We ran DSH on PdSO₄ (palladium(II) sulfate) [No. 15] and found that its calculated Eg is 5.5 eV.